Calculated properties

- Zr3Ni4BiAsSb2 [No. 23]: r2SCAN0 (remark: doubtful: it includes the strain energy of another functional's geometry) mixing energy relative to Zr3Ni4Bi2Sb2 and Zr3Ni4As2Sb2 in the I-42m structure 11.40 meV/atom